Calculated properties

crystal, symmetry, case, theory, result
TlLaGeSe4, Pbca, point defect La(Ge), r2SCAN+rVV10 with HSE06 band edges, ZPL position for electron capture by a center of charge 0 1.30 eV; reorganisation energy λ for electron capture by a centre of charge 0 0.55 eV; average vibrational quantum for electron capture by a centre of charge 0 18 meV; lower bound on the Huang–Rhys factor S for electron capture in charge state 0 30.5; classical electron capture barrier ΔE_b (initial charge 0) 0.26 eV; luminescence band maximum for radiative capture of an electron by the defect with charge 0 0.75 eV
silver zinc iodide, Pmn21, "(010) facet, terminated by 2 I over Zn, from the bulk band edges", r2SCAN+rVV10, valence band maximum below the vacuum level 6.53 eV